crystal & space group & system & functional & remark & E$_{surf}$ [J m⁻²] \\
\hline
NpAl4 & Imma & (100) surface, 4.4 Å film & DFT (PBEsol) & not the ground state & 1.5 \\
tetragonal Nb$_4$Mo & I4/m & (110)-oriented surface, slab thickness = 20.6 Å & HSE12 & doubtful: it includes the strain energy of another functional's geometry & 2.6 \\
SrLaSi4 & I-4m2 & (100) surface, 4.4 Å film & DFT (r2SCAN) & - & 1.0 \\
tetragonal YNbO$_4$ & - & (001)-oriented surface, slab thickness = 10.9 Å & MACE-MPA-0 (machine-learned potential) & - & 0.7 \\
monoclinic ScInAlN$_3$ & C2/c & (010)-oriented surface, slab thickness = 4.7 Å & DFT (PBEsol) & - & 2.3 \\
orthorhombic VO$_2$ & Cmcm & (110)-oriented surface, slab thickness = 4.7 Å & DFT (PBEsol) & - & 0.6 \\
monoclinic PdAu$_2$Sn$_6$ & C2/m & (100)-oriented surface, slab thickness = 20.2 Å & DFT (PBEsol) & - & 0.8 \\
tetragonal La$_2$O & P4/mmm & (110)-oriented surface, slab thickness = 12.8 Å & DFT (r2SCAN) & - & 0.7 \\
orthorhombic Mg$_6$Ga$_5$Al & Immm & (001)-oriented surface, slab thickness = 12.8 Å & r2SCAN+D3(BJ)+SOC & doubtful: it includes the strain energy of another functional's geometry & 0.9 \\
tetragonal Sc$_3$RhCo$_2$ & P4/mmm & (110)-oriented surface, slab thickness = 8.8 Å & DFT (r2SCAN) & - & 1.9 \\
orthorhombic TiTaMo$_4$ & Cmmm & (100)-oriented surface, slab thickness = 8.9 Å & DFT (PBEsol) & - & 2.9 \\
tetragonal Mg$_3$HfPd$_4$ & P4/mmm & (110)-oriented surface, slab thickness = 6.9 Å & DFT (PBEsol) & - & 1.3 \\
Cs2Rb2HgBi2 & R-3m & (11-20) surface, 9.5 Å film & DFT (r2SCAN) & - & 0.2 \\
tetragonal Zr$_4$CoPt & I422 & (100)-oriented surface, slab thickness = 9.7 Å & DFT (r2SCAN) & - & 1.9 \\
tetragonal Sc$_5$Au$_4$In & P4/mmm & (101)-oriented surface, slab thickness = 13.2 Å & HISS & doubtful: it includes the strain energy of another functional's geometry & 1.5 \\
hexagonal Hf$_2$Mn$_3$Ga & P6$_3$/mmc & (10$\bar{1}$0)-oriented surface, slab thickness = 4.2 Å & SevenNet-l3i5 (machine-learned potential) & - & 2.0 \\
tetragonal ordered GaP$_{0.8}$Sb$_{0.2}$ & I$\bar{4}$ & (100)-oriented surface, slab thickness = 17.6 Å & DFT (PBEsol) & - & 1.0 \\
monoclinic Hf$_4$ZrC$_2$N$_3$ & C2/m & (110)-oriented surface, slab thickness = 9.1 Å & optB88-vdW & doubtful: it includes the strain energy of another functional's geometry & 3.5 \\
tetragonal Ca$_4$BiTe$_2$Br & I4/mmm & (100)-oriented surface, slab thickness = 15.7 Å & hybrid DFT (HSE06) & - & 0.3 \\
tetragonal CrN & I4/m & (110)-oriented surface, slab thickness = 15.9 Å & DFT (r2SCAN) & - & 1.4 \\
orthorhombic Cs$_2$CaClI$_3$ & Immm & (010)-oriented surface, slab thickness = 6.0 Å & r2SCAN+D3(BJ) & doubtful: it includes the strain energy of another functional's geometry & 0.2 \\
hexagonal Au$_2$Sb & P6$_3$/mmc & (0001)-oriented surface, slab thickness = 8.6 Å & DFT (PBEsol) & - & 1.2 \\
rhombohedral Mg$_5$In & R32 & (10$\bar{1}$0)-oriented surface, slab thickness = 9.5 Å & WC & doubtful: it includes the strain energy of another functional's geometry & 0.8 \\
monoclinic Ni$_3$Ge$_4$ & C2/m & (001)-oriented surface, slab thickness = 14.0 Å & hybrid DFT (HSE06) & doubtful: it includes the strain energy of another functional's geometry & 1.3 \\